DFT results

Compound	Symmetry	Case	Method	Remark	Result
NiSi2	Fm-3m	potassium impurity atoms dissolved, chemical potentials bounded by the elemental phases or spontaneous vacancy formation, competing compounds not considered	DFT (r2SCAN)	this method missed its lab check	equilibrium activation energy of diffusion by Si vacancies, from its most stable site (Ni-rich) 0.47 eV; equilibrium activation energy of diffusion by Si vacancies, from its most stable site (Si-rich) 0.64 eV
TiSi	Pnma	copper impurity atoms dissolved, chemical potentials bounded by the elemental phases or spontaneous vacancy formation, competing compounds not considered	DFT (r2SCAN)	this method missed its lab check; this route is in doubt	equilibrium activation energy of diffusion by Si vacancies, from its most stable site (Ti-rich) 4.21 eV; equilibrium activation energy of diffusion by Si vacancies, from its most stable site (Si-rich) 5.82 eV
RhSi	Pnma	aluminum impurity atoms dissolved, chemical potentials bounded by the elemental phases or spontaneous vacancy formation, competing compounds not considered	optB86b-vdW on r²SCAN geometries	the same calculation in r2SCAN missed its lab check	equilibrium activation energy of diffusion by Si vacancies, from its most stable site (Rh-rich) 2.31 eV; equilibrium activation energy of diffusion by Si vacancies, from its most stable site (Si-rich) 4.00 eV
NbSi2	P6_222	gallium impurity atoms dissolved, chemical potentials bounded by the elemental phases or spontaneous vacancy formation, competing compounds not considered	PBEsol on r²SCAN geometries	the same calculation in r2SCAN missed its lab check	equilibrium activation energy of diffusion by Si vacancies, from its most stable site (Nb-rich) 2.51 eV; equilibrium activation energy of diffusion by Si vacancies, from its most stable site (Si-rich) 3.49 eV